DFT results

YScAlN3 (#156) | PET-OMAD-S (machine-learned potential) (remark: without LO-TO splitting) | highest phonon wavenumber at q = 0 (without LO–TO splitting): 676 1/cm
MgGeAs2 (#33) | hybrid DFT (HSE06) | theoretical minimum direct band gap: 1.593 eV
InGaS3 (Cmc21), -2% uniaxial strain along [100] | MACE-MPA-0+D3(BJ) (machine-learned potential) | E(ε) − E(0): 2.679 meV/atom | uniaxial tensile stress (negative in compression): -1.982 GPa
Sr2Ca2As2S (I4/mmm) | hybrid DFT (HSE06) | theoretical E_gap: 1.45 eV
In4NPAs2 (P3m1), -1.5% biaxial strain in the (10-10) plane | DFT (r2SCAN) | density of states within about 0.2 eV of the Fermi energy: 0.065 states/eV per atom | E(ε) − E(0): 3.929 meV/atom | ⟨σ_∥⟩ (tension positive): -1.762 GPa
CsLaMo2O8 (#164) | DFT (PBEsol) (remark: doubtful) | directionally averaged hole effective mass (harmonic mean): 3.783 m_e
SrRhP (#187) | rMS-RPBEl | ΔE_f: -0.83 eV/atom
FeSi2 (#123) | PET-OMat-S (machine-learned potential) (remark: without LO-TO splitting) | highest phonon wavenumber at q = 0 (without LO–TO splitting): 533 1/cm